{"compound": "ordered In₀.₆Ga₀.₄As₀.₈Sb₀.₂", "space_group": "R3m", "system": "+2% (0001) biaxial strain, out-of-plane dimension fixed", "method": "r²SCAN", "strain energy [meV atom⁻¹]": 8.909, "mean in-plane normal stress in the tension-positive convention [GPa]": 2.478}
{"compound": "Ge1 O4 Pb2", "space_group": "P1", "method": "r²SCAN", "harmonic mean of the directional hole effective masses [m_e]": 1.401}
{"compound": "potassium mercury tin selenide (K₂HgSnSe₄)", "space_group": "I4̄2m", "system": "+3% biaxial strain parallel to (001)", "method": "SG4", "strain energy [meV atom⁻¹]": 6.379, "mean in-plane normal stress in the tension-positive convention [GPa]": 1.177}
{"compound": "potassium copper iridium hydride (K₂CuIrH₆)", "space_group": "P3̄m1", "system": "+1% biaxial strain parallel to (0001)", "method": "PBEsol+SOC", "lowest zone-center optical phonon frequency (negative if imaginary) [1/cm]": -44.41}
{"compound": "KRhF6", "space_group": "R-3", "system": "at 5 GPa", "method": "PET-OMat-S (machine-learned potential)", "volume [Å^3/atom]": 13.1}
{"compound": "ordered Ga₀.₄Al₀.₆P₀.₆As₀.₄", "space_group": "Imm2", "method": "r²SCAN", "lowest zone-center optical phonon frequency (negative if imaginary) [1/cm]": 84.53, "mean high-frequency relative permittivity": 8.550, "directionally averaged long-wavelength refractive index": 2.924}
{"compound": "In2Si2O7", "space_group": "C2/m", "method": "DD-r2SCANH", "calculated minimum direct band gap [eV]": 6.326}
{"compound": "manganese aluminum telluride (MnAl₂Te₄)", "space_group": "I4̄2m", "system": "+1.12% [001]/[110] shear strain", "method": "PET-OMat-S (machine-learned potential)", "highest Γ-point phonon frequency of the simulation cell [1/cm]": 355.0, "strain energy [meV atom⁻¹]": 0.212, "shearing stress (τ) [GPa]": 0.193}
{"compound": "hafnium tantalum niobium carbide (HfTa₃Nb₂C₆)", "space_group": "P3m1", "method": "PBEsol", "bulk elastic modulus [GPa]": 320}
{"compound": "potassium thallium oxide (KTlO₂)", "space_group": "P3̄m1", "system": "at the lattice parameters of KInO₂", "method": "LDA", "calculated minimum direct band gap [eV]": 1.377}
{"compound": "Al1 As2 Ga5 P4", "space_group": "P3m1", "system": "[112̄0] axis strained uniaxially by +1%", "method": "r²SCAN", "lowest zone-center optical phonon frequency (negative if imaginary) [1/cm]": 44.77}
{"compound": "Zr4Mo", "space_group": "C2/m", "method": "vdW-DF-C09", "calculated Eg [eV]": 0.00}